Computed values

At the PET-MAD-S 1.6 (machine-learned potential) level, In2Al3P4Sb in Cm shows a lowest zone-centre optic mode frequency (negative when imaginary) of 56.73 cm^-1.
According to DFT-PBEsol, Ba7Al3O2 in Cmmm has a lowest zone-centre optic mode frequency (negative when imaginary) of 22.80 cm^-1.
According to MEAM (force field), Cr5Co in Cmmm has a lowest zone-centre optic mode frequency (negative when imaginary) of 93.96 cm^-1.
At the vdW-DF2 level, Ta2MnIn in P4/mmm shows a lowest zone-centre optic mode frequency (negative when imaginary) of 58.42 cm^-1.
According to EAM (force field), Mg4Pt2PdAu in R-3m has a lowest zone-centre optic mode frequency (negative when imaginary) of 65.56 cm^-1.
According to DFT-PBEsol, Zr3Ta5N6 in C2/m has a lowest zone-centre optic mode frequency (negative when imaginary) of 60.67 cm^-1.
At the PET-MAD-S 1.6 (machine-learned potential) level, Mg5Lu in P4/mmm shows a lowest zone-centre optic mode frequency (negative when imaginary) of 91.09 cm^-1.
At the PET-OMat-S (machine-learned potential) level, TiMoNiAl5 in P2 shows a lowest zone-centre optic mode frequency (negative when imaginary) of 101.5 cm^-1.
According to WC, SrLa2SnO6 in R-3 has a lowest zone-centre optic mode frequency (negative when imaginary) of 121.3 cm^-1.
According to r²SCAN+rVV10, Fe3SnTe2 in P6_3/mmc has a lowest zone-centre optic mode frequency (negative when imaginary) of 17.89 cm^-1.
According to DFT-PBEsol, K3NaAu2Sb2 in Pm has a lowest zone-centre optic mode frequency (negative when imaginary) of 40.58 cm^-1.
At the SevenNet-l3i5 (machine-learned potential) level, Hf3Ir4Si4 in Immm shows a lowest zone-centre optic mode frequency (negative when imaginary) of 35.31 cm^-1.